| compound | case | functional | remark | attacked-Ga Bader charge [e] | leaving O Bader charge [e] | QTAIM charge of the molecule's F atom [e] | q_Bader(transferred H) [e] |
|---|---|---|---|---|---|---|---|
| a-Ga2O3 | reaction Ga-O + HF → Ga-F + H-O of one molecule with one Ga-O bond, IS, molecule beside a single 1.79 Å bond chosen for low E_TS, 4 O around the attacked Ga and 2 Ga around the leaving O, whose other bond lies at 103° to this one | r2SCAN+rVV10 | a learned potential made the glass | 1.92 | -1.25 | -0.80 | 0.71 |